Simulation summary

r2SCAN predicts that V migration by the vacancy mechanism in Ta2AlC (space group P63/mmc) (on Al's site, paired with a vacancy of Al) has a V magnetic moment in the lowest-energy configuration of 1.37 Bohr magnetons, a relaxation volume Ω_rel of the lowest-energy state of 0.2 Å³, a shortest V-Ta distance in the lowest-energy state of 2.85 Å and a shortest V-Al distance in the lowest-energy state of 3.00 Å.